{"formula": "Ru(0001) with 1 ML of H in fcc sites", "case": "N atom (bonded to 2 C and Al, and to Ru of the surface; one of 2 alike) of intact adsorbed Al(NMe2)3, at a coverage of 0.99/nm²", "xc": "r²SCAN ΔSCF on r²SCAN+rVV10 geometries", "remark": "its lab check passed, but had no case like this; a bond of the surface opens", "N 1s BE (vs. EF, one-point calibration to experiment) [eV]": 397.71}
{"formula": "OH-terminated m-HfO2(-111) (terminal OH: 2.3 nm⁻², bridging OH: 2.3 nm⁻²)", "case": "N atom (in C10H24N3W; bonded to C and W) of the adsorbed product of the step O-H* + W(NtBu)2(NMe2)2 → O-W(NtBu)2(NMe2)* + HNMe2, at a coverage of 0.76/nm²", "xc": "HSE06 ΔSCF on r²SCAN+rVV10 geometries", "remark": "its lab check passed, but had no case like this; the product may have lower forms", "N 1s binding energy (referenced to the vacuum level of the adsorbate-free surface, calibrated to one measured line) [eV]": 402.50}
{"formula": "(0001)-oriented β-Si3N4 with surface concentrations of 6.0 × 10¹⁴ NH2/cm² and 6.0 × 10¹⁴ NH/cm²", "case": "N atom (in a molecule with no bond to the surface; bonded to 2 C and Hf; one of 4 alike) of intact adsorbed Hf(NEt2)4, at a coverage of 0.67/nm²", "xc": "HSE06 ΔSCF on r²SCAN+rVV10 geometries", "remark": "its lab check passed, but had no case like this", "N 1s binding energy (referenced to the vacuum level of the adsorbate-free surface, calibrated to one measured line) [eV]": 401.91, "EB(N 1s) − EB(substrate N 1s) [eV]": 1.47}
{"formula": "α-cristobalite SiO2(101) with 4.9 single silanols per nm²", "case": "N atom (in C12H31GaN3; bonded to 2 C and Ga; accepting an H bond from O) of reacted Ga(NEt2)3 (turned into C12H31GaN3 (with H from the slab, on O)), coverage 0.61 per nm²", "xc": "PBEsol ΔSCF on r²SCAN+rVV10 geometries", "remark": "its lab check passed, but had no case like this; other products may be lower", "N 1s binding energy (referenced to the vacuum level of the adsorbate-free surface, calibrated to one measured line) [eV]": 403.83}
{"formula": "chlorinated α-Al2O3(0001), with 5.1 terminal Cl and 5.1 bridging OH per nm²", "case": "N atom (in C6H18N3Zr; bonded to 2 C and Zr; one of 2 alike) of the adsorbed product of the step O-H* + Zr(NMe2)4 → O-Zr(NMe2)3* + HNMe2, at a coverage of 0.73/nm²", "xc": "PBEsol ΔSCF on r²SCAN+rVV10 geometries", "remark": "its lab check passed, but had no case like this; the product may have lower forms", "N 1s binding energy (referenced to the vacuum level of the adsorbate-free surface, calibrated to one measured line) [eV]": 405.00}
{"formula": "bare Mo(110) surface", "case": "N atom (bonded to 2 C and Al, and to Mo of the surface; one of 3 alike) of intact adsorbed Al(NMe2)3, at a coverage of 0.89/nm²", "xc": "r²SCAN ΔSCF on r²SCAN+rVV10 geometries", "remark": "its lab check passed, but had no case like this", "N 1s BE (vs. EF, one-point calibration to experiment) [eV]": 398.83}
{"formula": "bare Ir(111) surface", "case": "N atom (in C8H20N2Si; bonded to H, C and Si) of reacted SiH2(NHtBu)2 (split into C8H20N2Si (on Ir) and 2 × H (on Ir)), at a coverage of 0.63/nm²", "xc": "RPBE ΔSCF on r²SCAN+rVV10 geometries", "remark": "its lab check passed, but had no case like this; other products may be lower", "N 1s BE (vs. EF, one-point calibration to experiment) [eV]": 397.73}
{"formula": "AlN(10-10) (clean surface)", "case": "N atom (in C10H24N3W; bonded to C and W) of reacted W(NtBu)2(NMe2)2 (split into C10H24N3W (on Al and N) and C2H6N (on Al)), at a coverage of 0.59/nm²", "xc": "HSE06 ΔSCF on r²SCAN+rVV10 geometries", "remark": "its lab check passed, but had no case like this; other products may be lower", "N 1s binding energy (referenced to the vacuum level of the adsorbate-free surface, calibrated to one measured line) [eV]": 403.11, "EB(N 1s) − EB(substrate N 1s) [eV]": 1.98}
{"formula": "hydroxylated monoclinic ZrO2(-111) surface (4.5 bridging OH/nm²)", "case": "N atom (bonded to 2 C and Zr) of intact adsorbed ZrCp(NMe2)3, at a coverage of 0.75/nm²", "xc": "HSE06 ΔSCF on r²SCAN+rVV10 geometries", "remark": "its lab check passed, but had no case like this; partly dissociated, with a bond stretched by over 18%; a bond of the surface opens", "N 1s binding energy (referenced to the vacuum level of the adsorbate-free surface, calibrated to one measured line) [eV]": 401.94}
{"formula": "monoclinic HfO2(010) between TiN(001) electrodes with 7.5 more O per nm²", "case": "added N atom (bonded to 2 Ti at 1.78 to 1.96 Å and 1 Hf at 2.05 Å; 1.5 Å into the monoclinic HfO2(010) from the electrode's outer plane) at N on O's site (1.5 Å into the monoclinic HfO2(010) from the electrode's outer plane) in a stack", "xc": "LAK ΔSCF on r²SCAN geometries", "remark": "atoms' shifts narrowly missed their lab check; one small model of the interface; includes a wider rearrangement of the stack", "Fermi-level-referenced N 1s binding energy (calibrated with one measured line) [eV]": 395.31, "shift in the nitrogen 1s binding energy from its average in the interior of the electrode in the structure without the defect [eV]": -1.69}
{"formula": "bare Cu(111)", "case": "N atom (bonded to 2 C and Zr, and to Cu of the surface; one of 3 alike) of intact adsorbed ZrCp(NMe2)3, coverage 0.67 per nm²", "xc": "PBEsol ΔSCF on r²SCAN+rVV10 geometries", "remark": "its lab check passed, but had no case like this", "N 1s BE (vs. EF, one-point calibration to experiment) [eV]": 398.58}